Simulation summary

a-ZrO₂/a-Al₂O₃ stack, O atom (bonded to 3 Zr at 1.99 to 2.12 Å; 2.6 Å from the defect's centre; 1.5 Å into the amorphous ZrO2 from the interface) at an O vacancy (charge +2; 1.9 Å into the amorphous ZrO2 from the interface) in a stack by HSE06 (remark: one small model of the interface; includes a wider rearrangement of the stack; atoms move off their sites; the defect has rebonded away from its first site) => intrinsic-atomic-orbital (IAO) charge of O (ground state) -0.76 e
4H-SiC substrate with its polar faces covered by nitrided SiO₂, O atom (bonded to 3 Si at 1.75 to 1.76 Å; 4.2 Å from the defect's centre; 3.1 Å into the amorphous SiO2 from the interface at the Si face (0001) of 4H-SiC) at an O vacancy (charge +1; spin moment 1 μB; 5.4 Å into the amorphous SiO2 from the interface at the C face (000-1) of 4H-SiC) in a stack by HSE06 (remark: one small model of the interface; the carrier is trapped on other atoms nearby) => intrinsic-atomic-orbital (IAO) charge of O (ground state) -0.87 e